First-principles data

[r2SCAN+rVV10//rev-vdW-DF2] Al(C₂H₅)(CH₃)* → Al(CH₃)* + C₂H₅* on Al-terminated Al₃Ta(110) (remark: the same calculation in rev-vdW-DF2 missed its lab check; the top lies below the separated reactants or products): activation barrier from the adsorbed reactant = 0.07 eV
[r2SCAN+rVV10//rev-vdW-DF2] surface reaction SiCl₂N(CH₃)₂* → SiClN(CH₃)₂* + Cl* on the Si-terminated IrSi(011) surface (axes b < a < c) (remark: the same calculation in rev-vdW-DF2 missed its lab check): activation barrier from the adsorbed reactant = 0.32 eV
[RPBE//rev-vdW-DF2] reaction Mo((CH3)3CN)2(N(CH3)2)2* → Mo((CH3)3CN)2(N(CH3)2)* + N(CH3)2* on Mo(110) precovered with 1.7 N(CH3)2 per nm², 1.75 nm² cell (remark: the reactant is unbound in this method, so this means little): activation barrier from the adsorbed reactant = 0.53 eV
[optB88-vdW//rev-vdW-DF2] surface reaction SiCl₂CH₃_ads → CH₃_ads + SiCl₂_ads over Cu(111) (remark: the same calculation in rev-vdW-DF2 missed its lab check): activation barrier from the adsorbed reactant = 1.32 eV